Task: estimate the r²SCAN result for Cm2Tc2O7 in Fd-3m, #227.
Answer: largest on-site spin moment (sphere-integrated) 6.29 μ_B and total energy of the lowest non-AM ordering minus that of the lowest AM ordering -4.1 meV per magnetic atom

Task: estimate the r²SCAN result for ZnCo2Sc2 in C2/c, #15.
Answer: largest on-site spin moment (sphere-integrated) 0.88 μ_B and total energy of the lowest non-AM ordering minus that of the lowest AM ordering -1.0 meV per magnetic atom

Task: estimate the r²SCAN result for Pd9V2Sc in P4/mmm, #123.
Answer: largest on-site spin moment (sphere-integrated) 1.72 μ_B

Task: estimate the r2SCAN+U result for GaFeBi2O6 in P1, #1.
Answer: largest on-site spin moment (sphere-integrated) 3.77 μ_B

Q: What does r2SCAN+U give for MoZnCu2La4O12 in C2/m, #12?
A: The largest on-site spin moment (sphere-integrated) is 0.62 μ_B and the total energy of the lowest non-AM ordering minus that of the lowest AM ordering is -0.3 meV per magnetic atom.

Q: What does r2SCAN+U give for K2SrU2O7 in I4/mmm?
A: The largest on-site spin moment (sphere-integrated) is 0.85 μ_B.

Task: estimate the r²SCAN result for SnRhRuMn in F-43m, #216.
Answer: largest on-site spin moment (sphere-integrated) 3.95 μ_B

Q: What does r²SCAN give for Al2Au3Mn in Cmmm, #65?
A: The largest on-site spin moment (sphere-integrated) is 4.11 μ_B.

Q: What does r2SCAN+rVV10 give for C5H9Br4FeN2 in P2_1, #4?
A: The largest on-site spin moment (sphere-integrated) is 3.77 μ_B, the mean spin splitting ⟨ΔE_s⟩ of the filled bands (topmost 1 eV) is 0.008 eV, the average spin splitting in the lowest 1 eV of unoccupied states is 0.00 eV and the total energy of the lowest non-AM ordering minus that of the lowest AM ordering is -0.6 meV per magnetic atom.

Q: What does r2SCAN+U give for UTl2NaI8 in P2/m, #10?
A: The largest on-site spin moment (sphere-integrated) is 1.67 μ_B.

Q: What does r2SCAN+U+rVV10 give for MnCl2·4H2O in P2_1/c, #14?
A: The largest on-site spin moment (sphere-integrated) is 4.27 μ_B and the total energy of the lowest non-AM ordering minus that of the lowest AM ordering is -0.3 meV per magnetic atom.

Task: estimate the r²SCAN result for Pd13V2 in P-1, #2.
Answer: largest on-site spin moment (sphere-integrated) 1.32 μ_B

Q: What does r²SCAN give for RuCs2Cl2F4 in Fmmm, #69?
A: The largest on-site spin moment (sphere-integrated) is 1.15 μ_B.

Q: What does r2SCAN+U give for CaNiVO9P2 in Pnma, #62?
A: The largest on-site spin moment (sphere-integrated) is 1.71 μ_B and the total energy of the lowest non-AM ordering minus that of the lowest AM ordering is -0.9 meV per magnetic atom.

Task: estimate the r²SCAN result for Co3MnY2Ge4 in P-4m2, #115.
Answer: largest on-site spin moment (sphere-integrated) 3.65 μ_B

Task: estimate the r2SCAN+rVV10 result for ZrNpCsTe5 in Pmma, #51.
Answer: largest on-site spin moment (sphere-integrated) 3.65 μ_B

Task: estimate the r²SCAN result for Cr6BC3 in Amm2, #38.
Answer: largest on-site spin moment (sphere-integrated) 1.18 μ_B

Task: estimate the r2SCAN+rVV10 result for Nb2CoSe4S2 in C2/m, #12.
Answer: largest on-site spin moment (sphere-integrated) 1.17 μ_B

Q: What does r2SCAN+U give for α-MoMnO4?
A: The largest on-site spin moment (sphere-integrated) is 4.16 μ_B.

Task: estimate the r²SCAN result for MnNb6As2 in P-62m, #189.
Answer: largest on-site spin moment (sphere-integrated) 1.22 μ_B

Q: What does r2SCAN+rVV10 give for K2Sc2USe6 in C2/m?
A: The largest on-site spin moment (sphere-integrated) is 1.98 μ_B.

Task: estimate the r²SCAN result for Hg5Mn2 in P4/mbm, #127.
Answer: largest on-site spin moment (sphere-integrated) 4.28 μ_B and total energy of the lowest non-AM ordering minus that of the lowest AM ordering -36 meV per magnetic atom
In the lab, it shows an ordered moment of 4.5 μB (tetragonal, for Mn, 4.2 K).

Q: What does r2SCAN+rVV10 give for Rb2KPdO2 in Pnnm?
A: The largest on-site spin moment (sphere-integrated) is 0.46 μ_B and the total energy of the lowest non-AM ordering minus that of the lowest AM ordering is -2.1 meV per magnetic atom.

Q: What does r2SCAN+rVV10 give for MgGdRbSe3 in Cmcm, #63?
A: The largest on-site spin moment (sphere-integrated) is 6.99 μ_B and the total energy of the lowest non-AM ordering minus that of the lowest AM ordering is -1.5 meV per magnetic atom.

Q: What does r2SCAN+rVV10 give for GaFe2AgTe4 in I-42m, #121?
A: The largest on-site spin moment (sphere-integrated) is 3.26 μ_B, the mean spin splitting ⟨ΔE_s⟩ of the filled bands (topmost 1 eV) is 0.020 eV, the average spin splitting in the lowest 1 eV of unoccupied states is 0.025 eV and the total energy of the lowest non-AM ordering minus that of the lowest AM ordering is 8.6 meV per magnetic atom.

Q: What does r²SCAN give for AlCrMg14 in Amm2, #38?
A: The largest on-site spin moment (sphere-integrated) is 4.02 μ_B.

Task: estimate the r²SCAN result for Hf5Co4Pt in P4/mmm.
Answer: largest on-site spin moment (sphere-integrated) 1.55 μ_B

Task: estimate the r2SCAN+rVV10 result for TiInBa2S5 in Cmc2_1, #36.
Answer: largest on-site spin moment (sphere-integrated) 0.79 μ_B, mean spin splitting ⟨ΔE_s⟩ of the filled bands (topmost 1 eV) 0.001 eV, average spin splitting in the lowest 1 eV of unoccupied states 0.006 eV and total energy of the lowest non-AM ordering minus that of the lowest AM ordering 0.0 meV per magnetic atom

Task: estimate the r²SCAN result for TcBa2O4 in I4/mmm, #139.
Answer: largest on-site spin moment (sphere-integrated) 1.54 μ_B

Q: What does r2SCAN+U+rVV10 give for PbV2Cl6 in P-31m?
A: The largest on-site spin moment (sphere-integrated) is 2.47 μ_B.

Q: What does r²SCAN give for NiCo3Y4 in Pmm2, #25?
A: The largest on-site spin moment (sphere-integrated) is 1.50 μ_B.

Task: estimate the r²SCAN result for Pt4CrCa2Ge3 in P-4m2, #115.
Answer: largest on-site spin moment (sphere-integrated) 3.26 μ_B